Computed values

Calculations on MgB₂S₄ (I4/m) with GGA-PBEsol yield a bulk modulus B_0 of 40 GPa. Calculations on Fe₂Co₃Pd₂ (C2/m) with GGA-PBEsol yield a bulk modulus B_0 of 211 GPa. With r²SCAN, we obtain for Fe₇Co₅PdNi (P4mm) a bulk modulus B_0 of 191 GPa. Calculations on NaAlP₂Se₆ (C2) with rVV10 yield a bulk modulus B_0 of 26 GPa. With PET-MAD-S 1.6 (machine-learned potential), we obtain for Sc₄InBiN₂ (P6̄m2) a bulk modulus B_0 of 98 GPa. With GGA-PBEsol, we obtain for BaNi3 (P63/mmc) a bulk modulus B_0 of 81 GPa. Calculations on Ba₅Mg (P4/mmm) with PET-MAD-S 1.6 (machine-learned potential) yield a bulk modulus B_0 of 8 GPa. With PET-OMat-S (machine-learned potential), we obtain for YAgCuIn (F4̄3m) a bulk modulus B_0 of 77 GPa. Calculations on HfPdIn (P6̄2m) with PET-OMAD-S (machine-learned potential) yield a bulk modulus B_0 of 132 GPa. With GGA-PBEsol, we obtain for ordered Ga₀.₄Al₀.₆P₀.₂As₀.₈ (Imm2) a bulk modulus B_0 of 74 GPa. With EAM (force field), we obtain for bcc Ta a bulk modulus B_0 of 192 GPa. Experiment gives Ta (Im-3m) a bulk modulus of 200 GPa (298 K, isothermal). Calculations on ScGa₂CrO₆ (R3) with GGA-PBEsol yield a bulk modulus B_0 of 206 GPa. With SevenNet-0 (machine-learned potential), we obtain for ZrAuGa (Pnma) (remark: doubtful: it relaxed to a cell whose proportions differ from the given one's by over 8%) a bulk modulus B_0 of 128 GPa. Calculations on FeRh₄ZnIn₂ (P4/mmm) with GGA-PBEsol yield a bulk modulus B_0 of 193 GPa. Calculations on Zr₃SnO₈ (P4̄3m) with GGA-PBEsol yield a bulk modulus B_0 of 225 GPa. With SevenNet-l3i5 (machine-learned potential), we obtain for La2SeSO2 (Cmc21) a bulk modulus B_0 of 81 GPa.